First-principles data

Cs2ZrCl4Br2(110) surface (C2/m), 12.7 Å film | LDA | valence band maximum below the vacuum level 6.1 eV
Mg2ZnSSe2(100) surface (Cmc2_1), 6.2 Å film | r2SCAN | valence band maximum below the vacuum level 6.0 eV
Cs3K2AgSb2 (R-3m), (11-20) surface, 9.3 Å film | HSE06 | valence band maximum below the vacuum level 2.7 eV
N2S3Cl2 (P2_1), freestanding sheet, 3 layers | r2SCAN+D4 (remark: doubtful) | valence band maximum below the vacuum level 5.8 eV
CaLaAsSe(11-20) surface (R3m), 12.8 Å film | optB88-vdW | valence band maximum below the vacuum level 3.9 eV
GaAlSb2(100) surface (Pmn2_1), 8.7 Å film | PBEsol | valence band maximum below the vacuum level 4.9 eV
InGaP2 (Cm), (010) surface, 10.0 Å film | LDA | valence band maximum below the vacuum level 5.4 eV
Cd4HgSe5 (R3m), (11-20) surface, 4.3 Å film | HSE06 | valence band maximum below the vacuum level 6.2 eV
FrLuS2 (R-3m), (11-20) surface, 6.0 Å film | PBEsol | valence band maximum below the vacuum level 3.8 eV
Sr2CdO3(010) surface (Immm), 10.1 Å film | r2SCAN | valence band maximum below the vacuum level 4.0 eV
WMoSSe3, neutral V_Se defect (site 2 of 3) in a sheet, 36-atom cell | r2SCAN (remark: doubtful) | valence band maximum below the vacuum level 5.7 eV
Cs2LiFeCl6 (Fm-3m), (110) surface, 7.1 Å film | r2SCAN+rVV10 (remark: not the ground state) | valence band maximum below the vacuum level 6.9 eV